crystal & case & functional & mean length of the bonds involved in the stretch [Å] \\
\hline
(101) surface of α-cristobalite SiO2 with 4.9 Q³ silanols/nm² & band of the C-C stretch of CH3 bonded to C (mixed with the rock of CH3 bonded to C; one mode per cell) at the reacting site before the step O-Ru(EtCp)* + N2H4 → O-Ru(NHNH2)* + EtCpH (earlier: Ru(EtCp)(dmpd) binds at O-H and loses dmpd as Hdmpd; dmpd = 2,4-dimethylpentadienyl), 1.6 nm² cell & rev-vdW-DF2 & 1.529 \\